Rh2V5Nb (P-4m2, #115) by DFT-r2SCAN -> ε_1 at 633 nm -13, ε_2 at 633 nm 43
Hf5Si4 (P6_3/mcm, #193) by DFT-r2SCAN -> ε_1 at 633 nm 5.4, ε_2 at 633 nm 22
Rh2MgY2 (Immm, #71) by DFT-r2SCAN -> ε_1 at 633 nm 1.1, ε_2 at 633 nm 16
AlPd5Sc6 (Cmmm, #65) by DFT-r2SCAN -> ε_1 at 633 nm -4.0, ε_2 at 633 nm 8.2
IrCa3C4 (C2/m, #12) by DFT-r2SCAN -> ε_1 at 633 nm 8.6, ε_2 at 633 nm 6.4
ZrHf2Mg2 (I4/mmm, #139) by DFT-r2SCAN -> ε_1 at 633 nm -8.7, ε_2 at 633 nm 23
Zn4Au2Ni (I4/mmm, #139) by DFT-r2SCAN -> ε_1 at 633 nm -11, ε_2 at 633 nm 9.0
InPd4Ca2Ge3 (P-4m2, #115) by DFT-r2SCAN -> ε_1 at 633 nm -13, ε_2 at 633 nm 13
Sn4Zn3AgBa2 (P-4m2, #115) by DFT-r2SCAN -> ε_1 at 633 nm 3.6, ε_2 at 633 nm 19
LaCa5 (P4/mmm, #123) by DFT-r2SCAN -> ε_1 at 633 nm -9.5, ε_2 at 633 nm 6.6
Sc2InSe4 (Cmcm) by DFT-r2SCAN -> ε_1 at 633 nm 12, ε_2 at 633 nm 4.9
Au3Pd4Ge (I4/mmm, #139) by DFT-r2SCAN -> ε_1 at 633 nm -6.9, ε_2 at 633 nm 18